Computed values

Lu$_{2}$SiS (R$\bar{3}$m), in the Sc$_{2}$SiS lattice
functional: DFT (r2SCAN)
near-Fermi-level density of states (DOS, window half-width ≈ 0.2 eV): 0.276 states/eV per atom
average band velocity magnitude at E$_{F}$: 4.991 10⁵ m/s

NbZr$_{2}$Zn$_{3}$ (P4/mmm)
functional: PBEsol+DMFT
highest long-lived on-site d-electron moment in the paramagnetic (PM) phase: 0.232 μB
largest instantaneous d-shell magnetic moment: 1.786 μB
ratio of the quasiparticle effective mass to the band mass: 1.077

alpha-gallia
functional: hybrid DFT (HSE06)
computed E$_{g}$^dir: 4.874 eV
experiment: smallest direct gap 5.3 eV (α (corundum))

CaPdAlGe (R3m)
functional: DFT (LDA)
formation energy: -0.67 eV/atom

ordered Sn$_{0.5}$Ge$_{0.5}$ (Pmna), under uniaxial strain of +2% in the [010] direction, other dimensions fixed
functional: DFT (r2SCAN)
near-Fermi-level density of states (DOS, window half-width ≈ 0.2 eV): 0.075 states/eV per atom
E(ε) − E(0): 3.535 meV/atom
uniaxial stress (tension positive): 1.907 GPa

arsenic(III) selenide (C2/m), ε_[100] = +1.5%, uniaxial
functional: r2SCAN+D3(BJ)
lowest Γ-point phonon frequency excluding acoustic modes (imaginary reported as negative): 45.31 1/cm

SrMgZn$_{2}$F$_{8}$ (Cmmm), +2.4% biaxial strain parallel to (001), zero out-of-plane strain
functional: DFT (LDA)
computed E$_{g}$^dir: 4.501 eV

Sn$_{2}$Bi$_{2}$STe$_{4}$ (P$\bar{3}$m1)
functional: rVV10
bulk modulus B: 37 GPa